Calculated properties

crystal; system; theory; remark; In 3d chemical shift in binding energy, referenced to the average of all In sites in the defect-free film [eV]
InGaZnO4 (amorphous); "In atom (neighbours O at 2.06, 2.12, 2.13 and 2.19 Å; H at 1.86 Å; nearest metal In at 3.16 Å; 1.86 Å from the defect) at interstitial H (charge -1; as H on metal; nearest metals In at 1.9 Å, In at 2.2 Å, Ga at 2.6 Å, Ga at 2.6 Å and Zn at 2.8 Å)"; HSE06 ΔSCF on r2SCAN geometries; "not checked against measurements; a learned potential made the glass; usually not the lowest form at this charge; without the cell's charged background, about 0.2 eV higher per unit of positive charge"; -0.28